Simulation summary

r²SCAN predicts that monoclinic Rh6Al19 (C2/m) has a net magnetic moment of 0.00 μB per atom.

r²SCAN gives monoclinic Mn4FeGa (C2/m) a net magnetic moment of 0.00 μB per atom.

r2SCAN+rVV10 gives orthorhombic PbUO4 (Pbcm) a net magnetic moment of 0.00 μB per atom.

r²SCAN predicts that tetragonal CoRu6Ga (P4/mmm) has a net magnetic moment of 0.00 μB per atom.

r²SCAN gives rhombohedral Y2Hf2N3 (R-3m) a net magnetic moment of 0.00 μB per atom.

r²SCAN predicts that cubic Ti6Pt7Al16 (Fm-3m) has a net magnetic moment of 0.00 μB per atom.

r2SCAN+rVV10 gives monoclinic Sn2P2Se6 (Pc) a net magnetic moment of 0.00 μB per atom.

r²SCAN gives Ba2ZnSi2O7 (C2/c) a net magnetic moment of 0.00 μB per atom.

r2SCAN+rVV10 predicts that half-Heusler YNiSb has a net magnetic moment of 0.00 μB per atom.

r2SCAN+rVV10 predicts that monoclinic Rb2Ga2Se3 (C2/m) has a net magnetic moment of 0.00 μB per atom.

r2SCAN+rVV10 gives TbNbO4 (P2/c) (remark: 4f moments left out) a net magnetic moment of 0.00 μB per atom.

r²SCAN gives tetragonal DyPd7Au4 (P4/mmm) (remark: 4f moments left out) a net magnetic moment of 0.00 μB per atom.